DFT results

H-passivated Si(110), reaction GeH3SiH3(g) + H* → SiH3* + GeH4(g) (exchange with a surface group; the molecule's Si atom gives one of its own H atoms to the leaving group, and takes the surface's) at a surface Si atom, 1.25 nm² supercell; transition-state theory on HSE06-D3(BJ)//r²SCAN+rVV10 with a CCSD(T) cluster correction (remark: not checked against measurements); log10 of the rate of crossing the barrier in s⁻¹ (from the gas at 1 Torr, per free site, 400 °C) -11.2; log10 of the rate of crossing the barrier in s⁻¹ (from the gas at 1 Torr, per free site, 600 °C) -7.9; log10 of the rate of crossing the barrier in s⁻¹ (from the gas at 1 Torr, per free site, 800 °C) -5.9; log10 of the rate of crossing the barrier in s⁻¹ (from the gas at 1 Torr, per free site, 1000 °C) -4.4; log10 of the rate constant of crossing the barrier in s⁻¹ (from the adsorbed state, 400 °C) -3.1; log10 of the rate constant of crossing the barrier in s⁻¹ (from the adsorbed state, 600 °C) 0.5
AlF3 adsorbed on the Al/Ir-terminated IrAl(110) surface; r²SCAN+rVV10//rev-vdW-DF2 (remark: the same calculation in rev-vdW-DF2 missed its lab check); adsorption energy (negative if bound) -2.48 eV; formation energy (against Al(s), HF(g) and H2(g)) -6.27 eV
In-Ga-Zn oxide (amorphous, 4:1:1 metal atomic ratio), Zn atom (bonded to 5 O; to 4 O without the defect; 2.66 Å from the defect) at interstitial H (charge -1; as a hydroxyl; nearest metals Ga at 2.3 Å, In at 2.4 Å, In at 2.6 Å, Zn at 2.7 Å and In at 2.7 Å); HSE06 on r²SCAN geometries (remark: such values missed their lab check; a learned potential made the glass; metals trap two of the electrons, and in HSE06 such forms are almost never as stable as charge +1); quadrupole coupling C_Q of ⁶⁷Zn 30.7 MHz
amorphous Al2O3 surface with an F coverage of 7.2 nm⁻², reaction AlH2* + F* → Al vacancy + AlH2F(g) at a top Al atom (originally bonded to 2 O and 2 F), 1.11 nm² surface cell; rev-vdW-DF2//r²SCAN+rVV10 (remark: not checked against measurements; a state may be metastable; one patch of a glass that a learned potential made; the surface is metastable, as it has a lower form); desorption energy of the etch product 2.31 eV
ordered Sc0.125Al0.875N (Cm, #8), Ru-on-Sc substitution, chemically ordered alloy; HSE (remark: a charge may not be stable); highest stable charge 3 e
breaking of the silicon-silicon bond in SiH2(OH)-Si(OH)3 (a molecular model of silicon) by the HF2⁻ ion in water, associative attack at 1 molar etchant, with 3 more water molecules included explicitly; ωB97M-V/SMD//B3LYP-D4 (remark: this method missed its lab check); Gibbs energy of the third intermediate relative to the separated reactants (with the bond broken and a new group on the center, 25 °C) 51.7 kJ/mol; Gibbs energy of the fourth intermediate relative to the separated reactants (with the bond broken and a new group on the center, 25 °C) 45.4 kJ/mol; Gibbs energy of the fifth transition state relative to the separated reactants (2 H transfers, 25 °C) 53.1 kJ/mol; Gibbs energy of the product complex relative to the separated reactants (25 °C) -147.7 kJ/mol
gallium(III) nitride, interstitial Ni, charge +1, spin 1/2, about Cs symmetry, nucleus: Ga with 4 N at 1.93 to 1.95 Å, 3.84 Å from the atom with the most spin; PBEsol on HSE06 geometries; quadrupole coupling eQVzz/h of ⁶⁹Ga 8.26 MHz; net spin on the atom (in its Voronoi cell) 0.001 electrons
an isolated pair of neutral B and Nb atoms, lowest electronic state found, the interaction energy over the bare nuclei's repulsion; scalar-relativistic r²SCAN (remark: not checked against measurements); screening function (0.9 Å apart) 0.0174; screening function (1 Å apart) 0.0115; screening function (1.1 Å apart) 0.00729; screening function (1.2 Å apart) 0.00437; screening function (1.3 Å apart) 0.00234; screening function (1.4 Å apart) 0.000886